RbBaInThTe5 (Cmc21, No. 36) by r2SCAN+rVV10 → density 5.84 g/cm³, cohesive energy 4.05 eV/atom
ScCoAl2 (Cmcm) by r²SCAN → bulk modulus 114 GPa
NdIrSi (P213, No. 198) by GGA-PBE → density 9.43 g/cm³, energy above competing phases 1 meV/atom, states at Fermi level 0.29 per eV per atom
Li4Fe3O7 (C2) by r2SCAN+U → density 3.37 g/cm³, energy above competing phases 73 meV/atom
LuRhPtSnSi (P4/nmm, No. 129) by r²SCAN → energy of formation -0.99 eV per atom
Ba2TaIrSe6 (Pnnm, No. 58) by GGA-PBEsol → net moment 0.00 μB per atom
ZrC (P63/mmc, No. 194) by GGA-PBE → net moment 0.00 μB per atom
CeCu2In (Fm-3m) by GGA-PBE → density 8.20 g/cm³, energy above competing phases 1 meV/atom, cohesive energy 3.69 eV/atom, states at Fermi level 1.06 per eV per atom